Crystal, Case, Theory, Remark, C-H bond length (min) [Å], Maximum bond distance r_max(C–H) [Å], Carbon–nitrogen bond length [Å], Carbon–carbon bond length [Å], Vertical distance above the highest heavy atom of the adsorbate-free surface [Å]
(101)-oriented α-cristobalite SiO2 with a single-silanol surface concentration of 4.9 × 10¹⁴ cm⁻², "C atom (in a molecule with no bond to the surface; bonded to 2 H, N and C; one of 8 alike) of intact adsorbed Hf(NEt2)4, at a coverage of 0.61/nm²", r2SCAN+rVV10, "at best metastable, as a reacted form is lower", 1.09, 1.10, 1.46, 1.53, 6.2